crystal  space group  case  method  remark  result
ordered Hf0.5Ti0.5O2  Pc  uniaxial [001] strain of -0.75%  DFT (r2SCAN)  doubtful  hole mass (harmonic mean over directions) 1.331 m_e
Zr3Si3N8  R3  -1.2% isotropic strain within the (0001) plane  DFT (r2SCAN)  -  strain normal to the (0001) plane 0.657 %